- WSeS, sheet, +1.5% uniaxial strain along a shortest lattice vector: PBE (remark: doubtful) ionization potential (IP) 5.25 eV
- HfO2, 2D form: PBEsol ionization potential (IP) 7.96 eV
- GeSSe, 2D form: r2SCAN ionization potential (IP) 5.90 eV
- BiSb5Te9, 2D form: WC ionization potential (IP) 4.97 eV
- SnGePCl, sheet: rev-vdW-DF2 ionization potential (IP) 5.93 eV
- ordered Mo0.5W0.5S2, 2D form, +4.5% uniaxial strain in its plane, at right angles to a shortest lattice vector: PBE ionization potential (IP) 5.74 eV
- GeBiSbTe4, 2D form, +2% uniaxial strain in its plane, at right angles to a shortest lattice vector, other dimensions held: PBE (remark: doubtful) ionization potential (IP) 5.27 eV
- GaAsSe2Te, sheet, on the lattice of ScAsSe2Te: PBE (remark: doubtful) ionization potential (IP) 5.61 eV